[PBEsol] Y₃FeAl₅ in P6̄2m (remark: not the ground state): bulk elastic modulus = 84 GPa
[LDA] CoCrS2Br2, sheet: maximum local spin moment = 2.626 Bohr magnetons